DFT results

Crystal	Functional	Remark	Rate per path of hopping on the terrace (25 °C) [s⁻¹]	Rate per path of hopping on the terrace (100 °C) [s⁻¹]
single Cu adatom at an A-type step on Cu(111) with 50% W in the edge row, at every other site	transition-state theory on PBEsol	the same calculation in r2SCAN+rVV10 missed its lab check on barriers; the added element's arrangement is assumed	3.8e+10	8.6e+10